Simulation summary

Task: estimate the GGA-PBEsol result for La2TaAsO8 [Cm] (-2% biaxial strain in the (001) plane).
Answer: E_strain 3.450 meV/atom and average in-plane stress (σ_xx + σ_yy)/2 (tensile > 0) -1.942 GPa

Q: What does rigid-ion Morse (force field) give for ScAlO3 [Cm] (+2% biaxial strain in the (100) plane)?
A: The E_strain is 4.310 meV/atom and the average in-plane stress (σ_xx + σ_yy)/2 (tensile > 0) is 2.515 GPa.

Q: What does PET-OMAD-S (machine-learned potential) give for Cu2ZrP2 [P-3m1] (+2.4% strain applied along the [0001] axis)?
A: The E_strain is 4.348 meV/atom and the stress along the uniaxial loading direction (positive for tension) is 3.799 GPa.

Q: What does revPBE+D3(BJ) give for a sheet of SbInSe2Te (strained +2% along both in-plane axes)?
A: The E_strain is 5.890 meV/atom and the average in-plane stress (tensile positive) is 1.612 N/m.